DFT results

InGa5PSb5 in Pmm2 was studied in r2SCAN, where its lattice parameter along the a axis equals 4.301 angstrom, its b lattice parameter equals 4.303 angstrom, its lattice parameter c equals 18.32 angstrom, its density equals 5.403 g/cc and its average distance from each atom to its closest neighbor equals 2.615 angstrom.
Within r2SCAN, PbAl2HgBr4 in C2/m, no. 12 is found to have an E_f of -0.62 eV/atom.
Within r2SCAN, ZnPdP in F-43m is found to have a V/N of 15.7 Å^3/atom.
Within PBEsol, YSbO4 in P21/c, no. 14 (remark: without LO-TO splitting) is found to have a highest optical phonon frequency at Γ of 724 cm⁻¹.
Within LDA, Fr2KLuI6 in Fm-3m is found to have a Voigt–Reuss–Hill shear modulus of 5.38 GPa, a VRH-averaged elastic modulus E of 14.55 GPa, a second-order elastic constant C11 of 40.18 GPa, a second-order elastic constant C12 of 4.69 GPa and a second-order elastic constant C44 of 1.69 GPa.
Within PBEsol, NbSbP2O10 in P4mm, no. 99 (+0.8% isotropic strain within the (001) plane) is found to have a lowest zone-centre optic mode frequency (negative when imaginary) of -57.58 cm⁻¹.
Ga2InCa in Cmcm, no. 63 was studied in SevenNet-0 (machine-learned potential), where its Voigt–Reuss–Hill shear modulus equals 7.32 GPa, its VRH-averaged elastic modulus E equals 20.71 GPa, its ν_VRH equals 0.414, its polycrystalline P-wave velocity equals 3.070 km s⁻¹, its transverse sound velocity vt of the polycrystalline aggregate equals 1.173 km s⁻¹ and its θD from elastic constants equals 139.4 K.
Within HSE06, Mn3Co2O8 in P63mc, no. 186 (remark: not the ground state; doubtful: the cells may be in different spin or electronic states, so their differences needn't come from the stated change) is found to have a calculated band-gap energy of 0.00 eV.